a-In–Ga–Zn–O with cation ratio In:Ga:Zn = 2:3:1, O atom (bonded to 2 In and 2 Ga; 2.82 Å from the defect) at interstitial H (charge -1; as a hydroxyl; nearest metals Ga at 2.4 Å, In at 2.6 Å, Ga at 2.6 Å, In at 3.0 Å and Zn at 3.1 Å) | LAK on r2SCAN geometries (remark: such values missed their lab check; a learned potential made the glass; metals trap two of the electrons, and in HSE06 such forms are almost never as stable as charge +1) | quadrupole coupling C_Q of ¹⁷O: 2.88 MHz
amorphous-phase Hf2Si2O5N2, reaction Si-N + HF → Si-F + H-N of one molecule with one Si-N bond, search over bonds of this kind, lowest result | r2SCAN on r2SCAN+rVV10 geometries (remark: the same calculation in r2SCAN+rVV10 missed its lab check on reaction energies; a learned potential made the glass; the search is unsure in glasses with a metal) | reaction energy (from the free gas and the empty glass, negative if favourable): -2.45 eV
otherwise clean Si0.5Ge0.5(001)-(2×1) strained to the Si lattice constant (−2.0%), reaction CH2* → CH* + H* (decomposition of an adsorbed fragment; the group's H moves to a surface Si atom that is two bonds from its site) bridging the two atoms of one dimer (Si and Si), 2.36 nm² surface cell | rev-vdW-DF2//r2SCAN+rVV10 (remark: r2SCAN+rVV10 missed its lab check on barriers; one random arrangement of the alloy) | activation barrier: 2.07 eV | reverse barrier: 1.73 eV
Ag4/Ta(110), most stable configuration found, no reaction with the surface | PBEsol (remark: the same calculation in r2SCAN+rVV10 missed its lab check) | binding energy per atom against isolated adatoms (positive if bound): 0.04 eV | energy to detach one atom as an isolated adatom: 0.08 eV | energy per atom relative to the bulk metal: -0.31 eV | binding energy per atom against free atoms (positive if bound): 3.40 eV | energy to split into adsorbed clusters of 2 and 2 atoms: 0.12 eV
dehydrated amorphous SiO2 with 1.4 free OH groups per nm² and strained, exposed Si atoms, HfCl4 adsorbed on a full inhibitor layer of butanethiol (bound by BuSH → C4H9S* + H*; 0.7 per nm²), 1.45 nm² supercell | HSE06-D3(BJ)//r2SCAN+rVV10 (remark: not checked against measurements; one patch of a glass that a learned potential made; the slab has a lower form) | molecular adsorption energy (negative if bound): -1.12 eV
perovskite BaSnO3, (111) film at -2% biaxial strain, space group C2/c, pseudocubic axes a ≤ b ≤ c | LDA (remark: the same calculation in PBEsol on the r2SCAN+rVV10 structure missed its lab check; its symmetry isn't settled) | optical permittivity along a: 4.68 | optical permittivity along b: 4.68 | optical permittivity along c: 4.67
gallium dangling bond back-bonded to three nitrogen atoms near the interface of Si3N4 on polar GaN faces, 0.6 Å into the GaN from interface 1, the Ga face, (0001), of GaN against Si3N4, total charge 0, reaction: Ga-H + HF → Ga-F + H2 | RPBE (remark: one path at one site in one model; a doubtful saddle; no saddle lies above both ends; not checked against measurements) | energy of the transition state relative to the neutral passivated site alone and HF in the gas: 2.32 eV
Mo (space group Im-3m), vanadium (V, which isn't a vacancy) on Mo's site next to a vacancy of Mo, in the lowest form on its migration path | RPBE (remark: a rival form or path lies close; the same calculation in PBEsol missed its lab check) | lowest principal value of the elastic dipole (positive if it expands the crystal): -12.3 eV | middle principal value of the elastic dipole (positive if it expands the crystal): -12.3 eV | highest principal value of the elastic dipole (positive if it expands the crystal): -11.9 eV